Relaxed structures from a DFT study of these cases:
- the reaction Pb* + F* + HI(g) → PbI* + HF(g) at a top Pb atom (originally bonded to 7 F) on β-PbF2(111)
- the reaction PbI* + F* → Pb vacancy + PbFI(g) at a top Pb atom (originally bonded to 7 F) on β-PbF2(111)
- the reaction Pb* + 2 F* → Pb vacancy + PbF2(g) at a top Pb atom (originally bonded to 7 F) on β-PbF2(111)
- the reaction Pb* + 2 F* + HI(g) → Pb vacancy + PbFI(g) + HF(g) at a top Pb atom (originally bonded to 7 F) on β-PbF2(111)
- the etch reaction PbF2(s) + HI(g) → PbFI(g) + HF(g) of bulk PbF2 (Fm-3m)
- the reaction Pb* + F* + SiI4(g) → PbI* + SiFI3(g) at a top Pb atom (originally bonded to 7 F) on β-PbF2(111)
- the reaction Pb* + 2 F* + SiI4(g) → Pb vacancy + PbFI(g) + SiFI3(g) at a top Pb atom (originally bonded to 7 F) on β-PbF2(111)
- a top Pb atom (originally bonded to 7 F) carrying 1 I (the surface has 1 F fewer) on β-PbF2(111)

They can include metastable forms and reference structures, such as a clean host or a free molecule. Learned potentials proposed many of the starting structures, and made any amorphous part.

A slab (53 F, 1 I and 27 Pb atoms), relaxed in r2SCAN+rVV10 with the first 18 atoms held:
81
Lattice="12.4969 0 0 6.2484 10.8226 0 0 0 27.5" pbc="T T F"
F 4.166 0.001 6.001
F 8.331 0.001 6
F 12.496 0.004 6
F 2.083 3.609 6.001
F 6.249 3.609 6
F 10.413 3.61 6.001
F 4.167 7.217 6
F 8.331 7.219 6
F 12.497 7.216 6.001
Pb 4.162 2.405 6.655
Pb 8.329 2.406 6.654
Pb 12.493 2.402 6.655
Pb 6.244 6.012 6.654
Pb 10.411 6.012 6.655
Pb 14.575 6.012 6.655
Pb 8.329 9.618 6.656
Pb 12.495 9.621 6.655
Pb 16.66 9.619 6.654
F 6.249 1.21 7.543
F 10.408 8.416 7.541
F 14.583 8.415 7.543
F 2.079 1.208 7.556
F 10.418 1.208 7.557
F 4.166 4.812 7.551
F 8.33 4.812 7.554
F 12.5 4.808 7.557
F 6.248 8.42 7.552
F 4.15 2.381 9.103
F 8.335 2.383 9.106
F 12.495 2.405 9.117
F 6.249 6.014 9.116
F 10.439 6.013 9.106
F 14.552 6.015 9.107
F 8.344 9.642 9.106
F 12.499 9.622 9.083
F 16.646 9.643 9.107
Pb 2.089 1.207 10.024
Pb 6.253 1.208 9.999
Pb 10.416 1.199 10.027
Pb 4.172 4.822 10.034
Pb 8.317 4.816 10.029
Pb 12.492 4.813 10.026
Pb 6.246 8.408 10.031
Pb 10.407 8.418 10.003
Pb 14.575 8.418 9.998
F 6.248 3.585 10.836
F 8.353 7.23 10.834
F 16.64 7.221 10.831
F 4.147 0.007 10.943
F 8.339 0.01 10.944
F 12.496 7.199 10.94
F 2.102 3.618 10.976
F 10.394 3.618 10.978
F 6.245 10.808 10.975
F 2.075 1.217 12.528
F 6.245 1.19 12.498
F 10.422 1.211 12.527
F 12.5 4.797 12.526
F 4.245 4.853 12.506
F 8.242 4.865 12.507
F 6.246 8.325 12.503
F 10.425 8.421 12.494
F 14.562 8.428 12.496
Pb 4.163 0.004 13.391
Pb 6.245 3.525 13.397
Pb 10.407 3.606 13.401
Pb 14.579 3.611 13.405
Pb 12.494 7.22 13.388
Pb 8.406 7.255 13.396
Pb 16.587 7.262 13.398
Pb 6.247 10.821 13.403
Pb 14.569 10.819 13.391
F 4.185 2.394 14.038
F 8.308 2.401 14.026
F 12.497 2.405 14.02
F 10.408 6.036 14.029
F 14.583 6.041 14.032
F 8.349 9.615 14.023
F 12.494 9.62 14.034
F 16.639 9.605 14.033
I 6.24 6.013 15.636

A slab (53 F, 1 I and 27 Pb atoms), relaxed in r2SCAN+rVV10 with the first 18 atoms held:
81
Lattice="12.4969 0 0 6.2484 10.8226 0 0 0 27.5" pbc="T T F"
F 4.166 0.001 6.001
F 8.331 0.001 6
F 12.496 0.004 6
F 2.083 3.609 6.001
F 6.249 3.609 6
F 10.413 3.61 6.001
F 4.167 7.217 6
F 8.331 7.219 6
F 12.497 7.216 6.001
Pb 4.162 2.405 6.655
Pb 8.329 2.406 6.654
Pb 12.493 2.402 6.655
Pb 6.244 6.012 6.654
Pb 10.411 6.012 6.655
Pb 14.575 6.012 6.655
Pb 8.329 9.618 6.656
Pb 12.495 9.621 6.655
Pb 16.66 9.619 6.654
F 6.248 1.203 7.532
F 12.496 4.813 7.546
F 2.076 1.21 7.556
F 10.42 1.209 7.555
F 4.16 4.815 7.556
F 8.338 4.815 7.556
F 6.249 8.42 7.628
F 10.414 8.411 7.555
F 14.579 8.411 7.555
F 4.21 2.379 9.07
F 8.284 2.379 9.069
F 12.495 2.423 9.095
F 6.247 5.951 9.124
F 10.427 6.003 9.095
F 14.563 6.003 9.095
F 8.384 9.653 9.124
F 12.496 9.675 9.069
F 16.607 9.653 9.123
Pb 6.247 1.204 9.94
Pb 2.084 1.187 10.005
Pb 10.41 1.187 10.005
Pb 4.179 4.816 10.004
Pb 8.315 4.816 10.004
Pb 12.495 4.811 10.003
Pb 10.4 8.429 10.004
Pb 14.591 8.429 10.004
Pb 6.247 8.417 10.256
F 12.495 0.205 10.767
F 8.504 7.115 10.762
F 16.487 7.115 10.761
F 4.24 0.044 11.015
F 8.254 0.044 11.015
F 6.247 3.521 11.019
F 10.437 3.623 10.971
F 14.553 3.623 10.971
F 12.495 7.186 10.97
F 6.247 6.705 12.193
F 7.732 9.275 12.192
F 17.258 9.275 12.192
F 2.081 1.212 12.537
F 10.412 1.212 12.536
F 4.158 4.805 12.536
F 8.336 4.805 12.536
F 12.495 4.81 12.526
F 10.422 8.417 12.535
F 14.569 8.416 12.535
F 6.247 1.2 12.587
Pb 12.495 0.042 13.225
Pb 8.368 7.194 13.224
Pb 16.623 7.194 13.224
Pb 4.207 0.026 13.334
Pb 8.287 0.026 13.334
Pb 6.247 3.561 13.336
Pb 10.442 3.624 13.387
Pb 14.549 3.624 13.387
Pb 12.496 7.183 13.386
F 4.279 2.34 13.952
F 8.215 2.34 13.952
F 12.495 2.472 14.005
F 10.47 5.98 14.007
F 14.52 5.98 14.008
F 12.496 9.752 13.951
I 6.246 8.41 15.624

A slab (53 F, 1 I and 27 Pb atoms), relaxed in r2SCAN+rVV10 with the first 18 atoms held:
81
Lattice="12.4969 0 0 6.2484 10.8226 0 0 0 27.5" pbc="T T F"
F 4.166 0.001 6.001
F 8.331 0.001 6
F 12.496 0.004 6
F 2.083 3.609 6.001
F 6.249 3.609 6
F 10.413 3.61 6.001
F 4.167 7.217 6
F 8.331 7.219 6
F 12.497 7.216 6.001
Pb 4.162 2.405 6.655
Pb 8.329 2.406 6.654
Pb 12.493 2.402 6.655
Pb 6.244 6.012 6.654
Pb 10.411 6.012 6.655
Pb 14.575 6.012 6.655
Pb 8.329 9.618 6.656
Pb 12.495 9.621 6.655
Pb 16.66 9.619 6.654
F 2.07 1.198 7.54
F 6.26 1.196 7.539
F 4.166 4.825 7.539
F 10.414 1.198 7.571
F 8.334 4.813 7.554
F 12.494 4.814 7.555
F 6.243 8.423 7.572
F 10.413 8.417 7.555
F 14.586 8.422 7.572
F 4.164 2.405 9.068
F 8.329 2.417 9.11
F 12.494 2.416 9.11
F 6.256 6.008 9.109
F 10.413 6.013 9.12
F 14.569 6.008 9.11
F 8.339 9.615 9.112
F 12.488 9.616 9.11
F 16.661 9.621 9.07
Pb 2.088 1.207 10.008
Pb 6.243 1.207 10.007
Pb 10.414 1.156 10.013
Pb 4.164 4.805 10.008
Pb 8.336 4.815 10.037
Pb 12.487 4.814 10.037
Pb 6.206 8.442 10.013
Pb 10.412 8.41 10.037
Pb 14.617 8.442 10.012
F 0.065 0.04 10.79
F 8.262 0.04 10.791
F 4.164 7.137 10.792
F 6.277 3.625 10.965
F 10.412 3.614 10.977
F 14.55 3.625 10.965
F 8.336 7.214 10.977
F 12.492 7.212 10.979
F 10.411 10.79 10.965
F 16.663 9.618 12.196
F 2.108 1.221 12.5
F 6.22 1.217 12.5
F 10.415 1.421 12.524
F 4.165 4.774 12.499
F 8.379 4.84 12.528
F 12.442 4.84 12.529
F 6.438 8.307 12.524
F 14.388 8.311 12.525
F 10.414 8.361 12.528
Pb 16.66 7.303 13.297
Pb 14.644 10.786 13.299
Pb 18.675 10.785 13.3
Pb 4.165 0.012 13.379
Pb 10.413 3.507 13.391
Pb 2.094 3.603 13.379
Pb 6.236 3.606 13.379
Pb 8.243 7.266 13.391
Pb 12.583 7.265 13.39
F 4.164 2.405 14.019
F 8.371 2.375 13.973
F 12.454 2.375 13.974
F 6.242 6.063 13.972
F 14.584 6.064 13.97
F 8.284 9.6 13.974
F 12.541 9.602 13.975
I 16.662 9.623 15.709

A molecule (1 F, 1 I and 1 Pb atoms), relaxed in r2SCAN+rVV10:
3
pbc="F F F"
Pb 0.32 1.028 0.152
F 1.592 -0.543 0.468
I -1.912 -0.486 -0.62
